First-principles data

crystal & symmetry & case & theory & remark & electron band mass [m_0] \\
\hline
Cs2ThI6 & P-3m1 & - & hybrid DFT (HSE06) & doubtful & 1.29 \\
SnZrHfS6 & #146 & - & r2SCAN+D3(BJ) & - & 0.57 \\
ordered Al0.75Ga0.25SI & #8 & - & rVV10 & - & 0.40 \\
PdRb2F3Br & #38 & - & vdW-DF-C09 & doubtful & 1.49 \\
ordered W0.5Mo0.5SeTe & #8 & two-dimensional crystal, 2 monolayers & optB88-vdW & - & 0.52 \\
double perovskite ZrLa2MgO6 & - & - & DFT (r2SCAN) & doubtful & 2.83 \\
Ba2Mg2AsPH2 & P31m & - & DFT (PBEsol) & - & 0.29 \\
CsHSe & P21/m & - & N12-SX & - & 0.36 \\
ordered Ga0.25In0.75P0.75As0.25 & #6 & - & DFT (PBEsol) & doubtful: the gap is so narrow that the bands may be inverted & 0.03 \\
ordered Zr0.6Ti0.4S2 & #12 & - & MS1 & doubtful & 0.93 \\
CuAg3Sn2S4Se2 & P1 & - & DFT (r2SCAN) & doubtful: the gap is so narrow that the bands may be inverted & 0.06 \\
SnHf2In4O12 & #1 & - & DFT (PBEsol) & - & 0.26 \\
Sc3LuC3 & #9 & - & r2SCAN+SOC & - & 0.22 \\
HgRb2GeSe4 & #82 & - & mBEEF & - & 0.40 \\
SrGeV2O8 & #12 & - & MGGAC & doubtful & 3.30 \\
ordered Ga0.2Al0.8N & #87 & - & DFT (r2SCAN) & - & 0.47 \\
ordered In0.2Ga0.8P & #160 & - & DFT (r2SCAN) & - & 0.21 \\
Pt2MoSeS4Te & #1 & - & MS-B86bl & doubtful & 0.32 \\
TaYN2O & #26 & - & DFT (PBEsol) & - & 0.59 \\
LuTeH & #187 & - & hybrid DFT (HSE06) & - & 0.28 \\
MgTl2SiTe3Se & Cm & - & AM05 & - & 0.33 \\
Lu4Sr2BaO9 & #155 & - & DFT (r2SCAN) & - & 0.50 \\
BiTaY2O8 & #119 & - & DFT (PBEsol) & - & 0.78 \\
ScHI2 & #160 & - & mBEEF & doubtful & 1.18 \\